Simulation summary

monoclinic nickel diphosphide; r²SCAN; D_calc: 4.55 g/cm3; cohesive energy: 4.22 eV/atom [experiment: density 4.62 g/cm³]
NbSiSeBr7 in C2, no spin; r2SCAN+D4; D_calc: 3.98 g/cm3